Calculated properties

cubic Ir7 Zn1 [Fm-3m] / rMS-RPBEl / formation enthalpy -0.01 eV per atom
orthorhombic B4 Fe2 Zr1 [Immm] / DFT-PBEsol / formation enthalpy -0.58 eV per atom
Sc4RhPd2Ga [R-3m] / MACE-MPA-0 (machine-learned potential) / formation enthalpy -0.86 eV per atom
TaNbGe [P-62m] / DFT-PBEsol / formation enthalpy -0.33 eV per atom